Calculated properties

When BeCd<sub>3</sub>SeTe<sub>3</sub> (#38) is calculated with WC (remark: doubtful: it includes the strain energy of another functional's geometry), the enthalpy of formation is -0.40 eV per atom. When NiRhF<sub>6</sub> (#149) is calculated with r2SCAN-L (remark: doubtful: it includes the strain energy of another functional's geometry), the enthalpy of formation is -1.79 eV per atom. When Ti2NbVO8 (P2/m) is calculated with GGA-PBEsol, the enthalpy of formation is -2.87 eV per atom. When Ag2ZnSiSe2Te2 (C2) is calculated with HSE, the enthalpy of formation is -0.36 eV per atom. When Ca<sub>2</sub>Cu<sub>3</sub>AlSn<sub>4</sub> (#115) is calculated with optB88-vdW (remark: doubtful: it includes the strain energy of another functional's geometry), the enthalpy of formation is -0.29 eV per atom. When Hf<sub>4</sub>InGaN<sub>2</sub> (#187) is calculated with GGA-PBEsol, the enthalpy of formation is -1.23 eV per atom. We ran RPA@r2SCAN on WCoNi<sub>2</sub> (#139) and found that its enthalpy of formation is 0.02 eV per atom. When TlAlPo<sub>2</sub> (#140) is calculated with PET-MAD-S 1.6 (machine-learned potential), the enthalpy of formation is -0.37 eV per atom. We ran MS-PBEl on Zr<sub>2</sub>MnIr<sub>2</sub>CuAl<sub>2</sub> (#42) (remark: doubtful: it includes the strain energy of another functional's geometry) and found that its enthalpy of formation is -0.64 eV per atom. We ran PET-OMat-S (machine-learned potential) on FeMn<sub>2</sub>Te<sub>4</sub> (#12) and found that its enthalpy of formation is -0.13 eV per atom. We ran PET-OMat-S (machine-learned potential) on Ti<sub>2</sub>NbCo<sub>3</sub> (#38) and found that its enthalpy of formation is 0.06 eV per atom. We ran PET-OMat-S (machine-learned potential) on Ga<sub>6</sub>BN<sub>2</sub>As<sub>5</sub> (#8) and found that its enthalpy of formation is -0.14 eV per atom. When PtMo<sub>2</sub>Se<sub>4</sub>Te<sub>2</sub> (#187) is calculated with r²SCAN (remark: doubtful: it includes the strain energy of another functional's geometry), the enthalpy of formation is -0.46 eV per atom. We ran BEEF-vdW on Ni5Cu2 (Immm) (remark: doubtful: it includes the strain energy of another functional's geometry) and found that its enthalpy of formation is 0.05 eV per atom. We ran PET-MAD-S 1.6+D3(BJ) (machine-learned potential) on IrSeF (#156) and found that its enthalpy of formation is -0.79 eV per atom. We ran PET-MAD-S 1.6 (machine-learned potential) on Mg<sub>4</sub>Pd<sub>3</sub>In (#123) and found that its enthalpy of formation is -0.58 eV per atom. When Li<sub>2</sub>CsICl<sub>2</sub> (#121) is calculated with MS2 (remark: doubtful: it includes the strain energy of another functional's geometry), the enthalpy of formation is -1.81 eV per atom. When CuGeBiSe (#160) is calculated with r²SCAN, the enthalpy of formation is -0.05 eV per atom. We ran rev-vdW-DF2 on Ga<sub>6</sub>Te<sub>2</sub>Se<sub>3</sub>S (#156) and found that its enthalpy of formation is -0.48 eV per atom. We ran r²SCAN on PbHfSe<sub>3</sub> (#38) and found that its enthalpy of formation is -1.00 eV per atom. When In<sub>5</sub>SiS<sub>4</sub> (#87) is calculated with rMS-RPBEl (remark: doubtful: it includes the strain energy of another functional's geometry), the enthalpy of formation is -0.20 eV per atom. When BaSrScTiO<sub>6</sub> (#216) is calculated with HSE, the enthalpy of formation is -3.01 eV per atom. When Ti<sub>6</sub>AlPb (#187) is calculated with HSE (remark: doubtful: it includes the strain energy of another functional's geometry), the enthalpy of formation is -0.17 eV per atom. When ordered Cd<sub>0.4</sub>Hg<sub>0.6</sub>S (#160) is calculated with vdW-DF (remark: doubtful: it includes the strain energy of another functional's geometry), the enthalpy of formation is -0.51 eV per atom. We ran vdW-DF-cx on CaPb<sub>2</sub>O<sub>5</sub> (#15) (remark: doubtful: it includes the strain energy of another functional's geometry) and found that its enthalpy of formation is -1.49 eV per atom. When HfNbCrN3 (C2/m) is calculated with HSE (remark: not the ground state; doubtful: it includes the strain energy of another functional's geometry), the enthalpy of formation is -1.16 eV per atom. We ran r²SCAN on Ge<sub>2</sub>SnSi<sub>3</sub>C<sub>6</sub> (#1) and found that its enthalpy of formation is 0.50 eV per atom. We ran SCAN+rVV10 on Ba<sub>2</sub>NiO<sub>2</sub>F<sub>2</sub> (#139) (remark: doubtful: it includes the strain energy of another functional's geometry) and found that its enthalpy of formation is -2.90 eV per atom. We ran LDA on In3BN4 (P-6m2) (remark: doubtful: it includes the strain energy of another functional's geometry) and found that its enthalpy of formation is 0.36 eV per atom. We ran r²SCAN on MnAc<sub>2</sub>O<sub>4</sub> (#139) (remark: doubtful) and found that its enthalpy of formation is -3.13 eV per atom. When Fe3Al2Ge (P-3m1) is calculated with PET-OMat-S (machine-learned potential), the enthalpy of formation is -0.27 eV per atom. We ran PET-OMat-S (machine-learned potential) on BSe (P63/mmc) (remark: doubtful: it includes the strain energy of another functional's geometry) and found that its enthalpy of formation is 1.08 eV per atom.